First-principles data

With DFT (r2SCAN), we obtain for CrFeMnSi (space group F-43m) a mean Cr Bader volume of 9.3 Å³, a mean Mn Bader volume of 10.8 Å³, a mean Fe Bader volume of 11.2 Å³ and a mean Si Bader volume of 11.9 Å³. With DFT (r2SCAN), we obtain for La2MgY (space group P4mm) a mean La Bader volume of 36.2 Å³, a mean Y Bader volume of 29.5 Å³ and a mean Mg Bader volume of 31.8 Å³. With DFT (r2SCAN), we obtain for TiVPt2 (space group P4/mmm) a mean Ti Bader volume of 9.4 Å³, a mean V Bader volume of 10.3 Å³ and a mean Pt Bader volume of 19.9 Å³. Calculations on AlRu6Ta5 (space group Immm) with DFT (r2SCAN) yield a mean Ta Bader volume of 13.3 Å³, a mean Ru Bader volume of 18.6 Å³ and a mean Al Bader volume of 5.9 Å³. Calculations on ordered Cs2.5Rb0.5Bi (space group P-6m2) with r2SCAN+rVV10 yield a mean Cs Bader volume of 46.6 Å³, a mean Rb Bader volume of 36.6 Å³ and a mean Bi Bader volume of 78.5 Å³. With r2SCAN+rVV10, we obtain for C4H14O8P2Zn (space group C2/c) a mean Zn Bader volume of 10.9 Å³, a mean H Bader volume of 4.5 Å³, a mean C Bader volume of 9.5 Å³, a mean P Bader volume of 3.5 Å³ and a mean O Bader volume of 18.0 Å³. Calculations on Al6Cu5Pt (space group Immm) with DFT (r2SCAN) yield a mean Pt Bader volume of 27.9 Å³, a mean Cu Bader volume of 17.4 Å³ and a mean Al Bader volume of 7.1 Å³. Calculations on HgO8ThV2 (space group I-4m2) with DFT (r2SCAN) yield a mean Hg Bader volume of 17.0 Å³, a mean Th Bader volume of 17.0 Å³, a mean V Bader volume of 7.5 Å³ and a mean O Bader volume of 15.2 Å³.